formula	space group	case	theory	remark	γ_surf [J/m2]
MgCdZnSe3	Imm2	(0 1 0)-oriented surface, 4.2 Å film	SCAN+rVV10	doubtful: it includes the strain energy of another functional's geometry	0.44